DFT results

| Compound | Symmetry | System | Method | Remark | Result | observed |
|---|---|---|---|---|---|---|
| palladium tin silicide (Pd4Sn2Si3) | #38 | on the lattice of Pd4Ge2Si3 | PBE | - | electronic density of states near the Fermi level (within about 0.2 eV) 0.388 states/eV per atom | - |
| hafnium niobium nitride (Hf3Nb2N5) | #166 | at 6 GPa | r2SCAN | - | electronic density of states near the Fermi level (within about 0.2 eV) 0.327 states/eV per atom | - |
| ordered W2Si0.5Ge2.5 | #44 | - | LAK | doubtful | electronic density of states near the Fermi level (within about 0.2 eV) 0.610 states/eV per atom | - |
| ruthenium cobalt silicide (RuCoSi2) | #4 | - | r2SCAN | doubtful: the average over energy may be far from the value at the Fermi level itself, and can even change the other way | electronic density of states near the Fermi level (within about 0.2 eV) 0.073 states/eV per atom; spin polarization P close to the Fermi level 34.78 % | - |
| hafnium molybdenum nitride (Hf3Mo2N5) | #166 | - | SCAN | - | electronic density of states near the Fermi level (within about 0.2 eV) 0.415 states/eV per atom | - |
| ordered Ti0.5Hf0.5 | #123 | - | PBE | - | electronic density of states near the Fermi level (within about 0.2 eV) 1.635 states/eV per atom; average Fermi velocity 3.750 10⁵ m/s | - |
| Ru3Ir intermetallic | #44 | -1.6% biaxial strain in the (100) plane | LDA | - | electronic density of states near the Fermi level (within about 0.2 eV) 0.754 states/eV per atom; average Fermi velocity 6.298 10⁵ m/s | - |
| Li3Ag3PAs | #156 | at 10 GPa | RPBE | - | electronic density of states near the Fermi level (within about 0.2 eV) 0.049 states/eV per atom | - |
| SnSeTe | #164 | on the lattice of WSeTe | PBE | - | electronic density of states near the Fermi level (within about 0.2 eV) 0.562 states/eV per atom | - |
| NbTiSiGe | Pmmm | - | r2SCAN | - | electronic density of states near the Fermi level (within about 0.2 eV) 0.547 states/eV per atom; average Fermi velocity 4.987 10⁵ m/s | - |
| platinum germanide (PtGe2) | #58 | -0.5% biaxial strain in the (100) plane | PBE | - | electronic density of states near the Fermi level (within about 0.2 eV) 0.355 states/eV per atom; E_strain 0.441 meV per atom; mean in-plane stress (negative in compression) -0.775 GPa | - |
| sodium barium nitride (NaBa3N) | #194 | - | WC | - | electronic density of states near the Fermi level (within about 0.2 eV) 0.789 states/eV per atom | - |
| α-Sn | - | - | PBE | - | electronic density of states near the Fermi level (within about 0.2 eV) 0.077 states/eV per atom; modulus of rigidity (Hill average) 20.54 GPa; VRH-averaged elastic modulus E 51.29 GPa; stiffness matrix element C11 53.52 GPa; stiffness matrix element C12 24.23 GPa; stiffness matrix element C44 25.77 GPa | C11 = 69 GPa (semiconducting form), C12 = 29 GPa (diamond), C44 = 36.2 GPa (gray tin, 300 K); Sn (I41/amd): shear modulus = 18.4 GPa (cast); Sn (body-centred tetragonal, I41/amd): Young's modulus = 55 GPa |
| MgZnCu | Imma | +2.4% uniaxial strain along [100] | r2SCAN | - | electronic density of states near the Fermi level (within about 0.2 eV) 0.222 states/eV per atom | - |
| Ti3WIrCu5 | Amm2 | at 6 GPa | LDA | - | electronic density of states near the Fermi level (within about 0.2 eV) 0.645 states/eV per atom | - |
| Heusler TiCo2Sn | Fm-3m | at 3 GPa | PBEsol | doubtful | electronic density of states near the Fermi level (within about 0.2 eV) 0.369 states/eV per atom | - |
| Co2Ni2GeSi3 | #6 | - | r2SCAN | - | electronic density of states near the Fermi level (within about 0.2 eV) 0.328 states/eV per atom | - |
| GeBiGaS4 | #119 | at 1.5 GPa | vdW-DF-cx | - | electronic density of states near the Fermi level (within about 0.2 eV) 0.122 states/eV per atom | - |
| magnesium cadmium zinc selenide (Mg2CdZnSe4) | #123 | - | RPBE | doubtful | electronic density of states near the Fermi level (within about 0.2 eV) 0.098 states/eV per atom | - |
| manganese sulfide (MnS) | #225 | - | PBE+D2 | not the ground state | electronic density of states near the Fermi level (within about 0.2 eV) 0.561 states/eV per atom; average Fermi velocity 5.764 10⁵ m/s; spin polarization P close to the Fermi level -14.37 %; highest spin magnetic moment among all atomic sites 3.866 μ_B | ordered moment = 5 μB (α, for Mn, low temperature, neutron diffraction) |
| Cu2CoSn | Fm-3m | at 8 GPa | LDA (VWN) | - | electronic density of states near the Fermi level (within about 0.2 eV) 0.768 states/eV per atom; average Fermi velocity 4.196 10⁵ m/s; spin polarization P close to the Fermi level -25.48 %; highest spin magnetic moment among all atomic sites 0.444 μ_B | - |
| AgSn2 intermetallic | #191 | at 6 GPa | AM05 | - | electronic density of states near the Fermi level (within about 0.2 eV) 0.395 states/eV per atom | - |
| ordered Hf0.5Zr0.5Si | #26 | +3.6% shear strain between [001] and [010] | PBE | - | electronic density of states near the Fermi level (within about 0.2 eV) 0.257 states/eV per atom; E_strain 6.803 meV per atom; shear component of the stress tensor 3.446 GPa | - |
| FePd3Cu3Al intermetallic | #115 | - | AM05 | - | electronic density of states near the Fermi level (within about 0.2 eV) 0.613 states/eV per atom; spin polarization P close to the Fermi level -61.33 %; highest spin magnetic moment among all atomic sites 3.081 μ_B | - |
| tantalum molybdenum carbide (TaMo3C4) | #65 | on the lattice of TaNb3C4 | PBE | - | electronic density of states near the Fermi level (within about 0.2 eV) 0.605 states/eV per atom | - |
| Pd | - | - | PBEsol | - | electronic density of states near the Fermi level (within about 0.2 eV) 2.116 states/eV per atom; average Fermi velocity 2.981 10⁵ m/s; modulus of rigidity (Hill average) 53.82 GPa; VRH-averaged elastic modulus E 148.5 GPa; stiffness matrix element C11 246.8 GPa; stiffness matrix element C12 184.0 GPa | shear modulus = 43 GPa (polycrystal, 298 K, coarse-grained, ultrasonic), Young's modulus = 112 GPa (in tension), C11 = 227.1 GPa (single crystal, 300 K), C12 = 176.1 GPa (fcc, 0 K) |
| Pt | - | at 4 GPa | rev-vdW-DF2 | - | electronic density of states near the Fermi level (within about 0.2 eV) 1.817 states/eV per atom; average Fermi velocity 4.221 10⁵ m/s | - |
| lanthanum nickel silicide (LaNi2Si) | #166 | +1.12% shear strain between [0001] and [11-20] | r2SCAN | - | electronic density of states near the Fermi level (within about 0.2 eV) 0.611 states/eV per atom; average Fermi velocity 4.568 10⁵ m/s; E_strain 0.061 meV per atom; shear component of the stress tensor 0.111 GPa | - |
| copper cobalt aluminum oxide (CuCo2AlO4) | #12 | - | PBE | - | electronic density of states near the Fermi level (within about 0.2 eV) 0.344 states/eV per atom | - |
| Ba2Ru2N3F3 | #42 | -0.8% uniaxial strain along [100] | PBE | - | electronic density of states near the Fermi level (within about 0.2 eV) 0.181 states/eV per atom; E_strain 0.222 meV per atom; σ_uniaxial (tensile > 0) -0.461 GPa | - |
| ordered Ta0.4Nb0.6P | #166 | - | r2SCAN | - | electronic density of states near the Fermi level (within about 0.2 eV) 0.629 states/eV per atom | - |
| Ge2SbAuTe5 | #156 | - | LDA | - | electronic density of states near the Fermi level (within about 0.2 eV) 0.665 states/eV per atom | - |